Calculated properties

r²SCAN gives tetragonal MgCdSc₃Ag [I4/mmm, tetragonal] (ε_biax = -2% in the (110) plane) an a of 4.924 Å, a c-axis lattice parameter of 20.95 Å, a mass density of 4.966 g cm⁻³, an average nearest-neighbor distance of 2.991 Å, a smallest first-neighbour distance of scandium of 2.955 Å and a distance from Sc to its farthest first-shell neighbor of 3.604 Å. rVV10 predicts that monoclinic Al₂Se₅ [C2/m, monoclinic] (pressure: 4.5 GPa) has an electron effective mass m* of 0.20 m₀. GGA-PBEsol predicts that trigonal HgSiSe [P3m1, trigonal] (pressure: 3 GPa) has an a of 3.626 Å, a c-axis lattice parameter of 5.365 Å, a mass density of 8.364 g cm⁻³, an average nearest-neighbor distance of 2.601 Å, a smallest first-neighbour distance of selenium of 2.528 Å and a distance from Se to its farthest first-shell neighbor of 2.528 Å. v2-sregTM predicts that monoclinic La₃Au₃Al₄Ga₂ [Cm, monoclinic] has an electronic DOS in a window of about ±0.4 eV centered on the Fermi energy of 0.514 states/eV per atom.